DD-PBE0 on HSE06 geometries predicts that a V_O center in rutile SnO₂ (P4₂/mnm) (charge +1, spin 1/2, about C2v symmetry, nucleus: Sn with 6 O at 2.06 to 2.08 Å, 3.76 Å from the atom with the most spin, mean of 2 alike) (remark: the isotropic part lacks core polarization) has an a_iso(¹¹⁹Sn) of -169 MHz and an anisotropic ¹¹⁹Sn hyperfine coupling constant b (A∥ = a + 2b) of -0.62 MHz.